Al2Zn5S8 in I-4m2, tetragonal, holes / r²SCAN + spin-orbit coupling / thermopower at 600 K for a doping level of 1e+18 cm⁻³ 760 μV K⁻¹ / thermopower at 600 K for a doping level of 1e+19 cm⁻³ 562 μV K⁻¹ / thermopower at 600 K for a doping level of 1e+20 cm⁻³ 365 μV K⁻¹ / thermopower at 600 K for a doping level of 1e+21 cm⁻³ 177 μV K⁻¹
ZnK4As2 in R-3m, rhombohedral, holes / r²SCAN + spin-orbit coupling (remark: The undoped crystal's own electrons and holes change the coefficient by 10 μV/K or more up to 10¹⁸ per cm³ at 900 K, and the second set's often at heavier doping and lower temperature too. Those values hang on the gap, and on giving electrons and holes the same relaxation time. r2SCAN usually makes a gap too narrow. HSE06 gives these bands a gap of 1.41 eV) / thermopower at 600 K for a doping level of 1e+18 cm⁻³ 800 μV K⁻¹ / thermopower at 600 K for a doping level of 1e+19 cm⁻³ 602 μV K⁻¹ / thermopower at 600 K for a doping level of 1e+20 cm⁻³ 403 μV K⁻¹ / thermopower at 600 K for a doping level of 1e+21 cm⁻³ 200 μV K⁻¹
2H-ScCuO2 in P6_3/mmc, hexagonal, electron carriers / r²SCAN + spin-orbit coupling / thermopower at 600 K for a doping level of 1e+18 cm⁻³ -718 μV K⁻¹ / thermopower at 600 K for a doping level of 1e+19 cm⁻³ -521 μV K⁻¹ / thermopower at 600 K for a doping level of 1e+20 cm⁻³ -327 μV K⁻¹ / thermopower at 600 K for a doping level of 1e+21 cm⁻³ -159 μV K⁻¹
double perovskite ScCa2SbO6, holes / r²SCAN + spin-orbit coupling / thermopower at 600 K for a doping level of 1e+18 cm⁻³ 851 μV K⁻¹ / thermopower at 600 K for a doping level of 1e+19 cm⁻³ 652 μV K⁻¹ / thermopower at 600 K for a doping level of 1e+20 cm⁻³ 454 μV K⁻¹ / thermopower at 600 K for a doping level of 1e+21 cm⁻³ 258 μV K⁻¹